DFT results

PBEsol run on ZrNbCN (P4/mmm), biaxial ε_∥ = +2.4%, (001) plane (remark: without LO-TO splitting) finished: highest optical phonon frequency at Γ = 630 cm^-1
rigid-ion Morse (force field) run on ordered Mg0.5Zn0.5O (P3m1), +1.5% (0001) biaxial strain, out-of-plane dimension fixed (remark: without LO-TO splitting) finished: highest optical phonon frequency at Γ = 613 cm^-1
r²SCAN run on ordered Hf0.25Zr0.25Ti0.5N (Pmmm), biaxial ε_∥ = -0.8%, (010) plane (remark: without LO-TO splitting) finished: highest optical phonon frequency at Γ = 640 cm^-1
PET-OMat-S (machine-learned potential) run on L10 FePd, 10 GPa (remark: without LO-TO splitting) finished: highest optical phonon frequency at Γ = 268 cm^-1
SevenNet-0 (machine-learned potential) run on TaAl3 (Pm-3m), on the lattice of TaIr3 (remark: without LO-TO splitting) finished: highest optical phonon frequency at Γ = 302 cm^-1
GFN1-xTB (tight binding) run on TiNbS4 (Cmmm) (remark: without LO-TO splitting) finished: highest optical phonon frequency at Γ = 359 cm^-1
PBE run on hcp Al, biaxial ε_∥ = -1%, (0001) plane (remark: without LO-TO splitting) finished: highest optical phonon frequency at Γ = 296 cm^-1
PET-OMat-S (machine-learned potential) run on CsCl-type TiRu, +2.4% axial strain along [110] at fixed cross-section (remark: without LO-TO splitting) finished: highest optical phonon frequency at Γ = 206 cm^-1
EAM (force field) run on CuTa (Cmcm) (remark: doubtful: it relaxed to a cell whose proportions differ from the given one's by over 8%; without LO-TO splitting) finished: highest optical phonon frequency at Γ = 262 cm^-1
r²SCAN run on InGa2Al3As6 (Pm) (remark: without LO-TO splitting) finished: highest optical phonon frequency at Γ = 371 cm^-1
PBEsol run on MnAl (Pm-3m), on the lattice of MnPt (remark: without LO-TO splitting) finished: highest optical phonon frequency at Γ = 262 cm^-1
MACE-MPA-0+D3(BJ) (machine-learned potential) run on Cd2HgS3 (Imm2), biaxial ε_∥ = -0.75%, (001) plane (remark: without LO-TO splitting) finished: highest optical phonon frequency at Γ = 278 cm^-1